Calculated properties

crystal & space group & system & theory & remark & result \\
\hline
Y$_{2}$Pd$_{3}$PtGe$_{4}$ & C222, orthorhombic & - & vdW-DF3-opt1 & - & density of states within about 0.4 eV of the Fermi energy 0.506 states/eV per atom \\
Cd3In & P4/mmm & under +0.8% of biaxial strain in the (001) plane & r²SCAN+D3(BJ) & - & density of states within about 0.4 eV of the Fermi energy 0.323 states/eV per atom \\
TaSnS$_{4}$ & P2$_{1}$/m, monoclinic & Sb substituting for Ta, on 1 of 4 sublattice sites & rVV10 & - & density of states within about 0.4 eV of the Fermi energy 0.279 states/eV per atom \\
Ti$_{3}$WGeSi$_{7}$ & P2, monoclinic & neutral Si vacancy (site 6 of 7), 36-atom simulation cell & r²SCAN+SOC & - & density of states within about 0.4 eV of the Fermi energy 0.366 states/eV per atom \\
LaIr$_{2}$Zn$_{2}$B & P4/mmm, tetragonal & Ba substituting for La, on 1 of 4 sublattice sites & r2SCAN & - & density of states within about 0.4 eV of the Fermi energy 0.298 states/eV per atom \\
AuAg$_{3}$ & C2/m, monoclinic & - & vdW-DF-C09 & - & density of states within about 0.4 eV of the Fermi energy 0.263 states/eV per atom \\
WPt$_{4}$Cu$_{3}$ & C2/m, monoclinic & neutral Cu-on-Pt antisite defect, 32-atom simulation cell & HISS & - & density of states within about 0.4 eV of the Fermi energy 0.293 states/eV per atom \\
NbMo$_{3}$S$_{4}$Se$_{4}$ & P$\bar{6}$m2, hexagonal & - & r²SCAN+D3(BJ) & - & density of states within about 0.4 eV of the Fermi energy 0.207 states/eV per atom \\
2H-NbSe$_{2}$ & P6$_{3}$/mmc, hexagonal & I substituting for Se, on 1 of 16 sublattice sites & r²SCAN+D3(BJ) & doubtful: the cells may differ in a second way, such as a distortion that only some of them made, so their differences needn't come from the stated change & density of states within about 0.4 eV of the Fermi energy 0.565 states/eV per atom \\
MnFe$_{2}$PtNi$_{12}$ & I4/mmm, tetragonal & - & vdW-DF2 & - & density of states within about 0.4 eV of the Fermi energy 1.078 states/eV per atom; degree of spin polarisation around E$_{F}$ -34.70 %; largest atomic spin magnetic moment 3.367 μB \\
CrRh$_{2}$Se$_{4}$ & P$\bar{1}$, triclinic & Mn substituting for Rh, on 1 of 8 sublattice sites & r2SCAN & - & density of states within about 0.4 eV of the Fermi energy 0.334 states/eV per atom; degree of spin polarisation around E$_{F}$ 2.64 %; cell spin magnetic moment 4.696 μB; largest atomic spin magnetic moment 4.221 μB \\
Ta$_{3}$AlC$_{2}$ MAX phase & - & Hg substituting for Al, 25% Hg-doped & LDA & - & density of states within about 0.4 eV of the Fermi energy 0.310 states/eV per atom \\
ZrPd$_{2}$Cu & Pmmn, orthorhombic & - & r2SCAN & - & density of states within about 0.4 eV of the Fermi energy 0.407 states/eV per atom \\
YIrBi & P31m, trigonal & - & PBEsol & - & density of states within about 0.4 eV of the Fermi energy 0.483 states/eV per atom \\
AlB$_{2}$ & P6/mmm, hexagonal & Cr substituting for Al, 6.25% Cr-doped & PBEsol & - & density of states within about 0.4 eV of the Fermi energy 0.139 states/eV per atom \\
Y2Pt & Pnma & Ni substituting for Pt, 1 in 8 & PBEsol & - & density of states within about 0.4 eV of the Fermi energy 0.935 states/eV per atom \\
Cu2RhSe4 & P2/m & Cl substituting for Se (next to 2 Cu and 2 Rh), 1 in 16 & PBEsol & - & density of states within about 0.4 eV of the Fermi energy 0.389 states/eV per atom \\
Ti3AlC & R-3m & Pd substituting for Al, 1 in 7 & r²SCAN+rVV10 & - & density of states within about 0.4 eV of the Fermi energy 0.620 states/eV per atom \\
Heusler TiCu$_{2}$Al & - & Ga substituting for Ti, on 1 of 8 sublattice sites & LDA & - & density of states within about 0.4 eV of the Fermi energy 0.423 states/eV per atom \\
Nb$_{6}$Mo$_{5}$Mn & Immm, orthorhombic & - & HSE06 & - & density of states within about 0.4 eV of the Fermi energy 0.572 states/eV per atom \\
V$_{2}$Ir$_{3}$Zn & P4/mmm, tetragonal & Al substituting for Zn, on 1 of 4 sublattice sites & r²SCAN+D3(BJ) & - & density of states within about 0.4 eV of the Fermi energy 0.782 states/eV per atom \\
Sr$_{2}$Ti$_{2}$O$_{5}$ & P4/mmm, tetragonal & neutral Ti vacancy, 36-atom simulation cell & SOGGA11 & - & density of states within about 0.4 eV of the Fermi energy 0.328 states/eV per atom \\
IrCo$_{5}$Ni & I4mm, tetragonal & - & PBEsol & - & density of states within about 0.4 eV of the Fermi energy 1.255 states/eV per atom; degree of spin polarisation around E$_{F}$ -40.11 %; largest atomic spin magnetic moment 1.734 μB \\
HfZr2TiC2N2 & C2/m & - & r²SCAN+SOC & - & density of states within about 0.4 eV of the Fermi energy 0.302 states/eV per atom \\
Y$_{6}$RhTe$_{2}$ & P31m, trigonal & - & PBEsol & - & density of states within about 0.4 eV of the Fermi energy 1.013 states/eV per atom \\
ordered YSn$_{1.5}$Si$_{0.5}$ & C222$_{1}$, orthorhombic & - & PBEsol & - & density of states within about 0.4 eV of the Fermi energy 0.451 states/eV per atom; maximum zone-centre vibrational frequency of the computational cell 310.7 cm^-1 \\
1T-HfTe2 & P-3m1 & Ir substituting for Hf, 1 in 9 & optPBE-vdW & - & density of states within about 0.4 eV of the Fermi energy 0.262 states/eV per atom \\
VZrS$_{2}$Se$_{2}$ & P$\bar{3}$m1, trigonal & As substituting for Se, 25% As-doped & TPSS & - & density of states within about 0.4 eV of the Fermi energy 0.449 states/eV per atom; degree of spin polarisation around E$_{F}$ 31.67 %; cell spin magnetic moment 1.063 μB; largest atomic spin magnetic moment 1.225 μB \\
ZrMo2ReS8 & Pmm2 & Bi substituting for Mo (site 2 of 2), 1 in 4 & r²SCAN+D3(BJ) & - & density of states within about 0.4 eV of the Fermi energy 0.366 states/eV per atom \\
HfTa$_{2}$AlC$_{2}$ & P6$_{3}$/mmc, hexagonal & - & r2SCAN & - & density of states within about 0.4 eV of the Fermi energy 0.266 states/eV per atom \\
CaLa$_{2}$Zn & Immm, orthorhombic & neutral Ca-on-La antisite defect, 36-atom simulation cell & HSE06 & - & density of states within about 0.4 eV of the Fermi energy 0.768 states/eV per atom \\
MoSi2-type Ti2Pd & I4/mmm & W substituting for Ti, 1 in 18 & HSE12 & - & density of states within about 0.4 eV of the Fermi energy 0.432 states/eV per atom \\